First-principles data

Q: What does PBEsol+DMFT give for orthorhombic AlGaTiO5 (space group Cmc2_1)?
A: The long-time d-shell moment in the paramagnet (maximum over sites) is 0.030 μ_B and the highest instantaneous on-site magnetic moment of the d electrons is 1.164 μ_B.

Task: estimate the r²SCAN result for a neutral Ga-site vacancy (V_Ga) (site 3 of 4) in orthorhombic ordered GaP0.125As0.875 (space group Cmm2) (pure-element reservoirs, 32-atom supercell).
Answer: defect formation energy 4.07 eV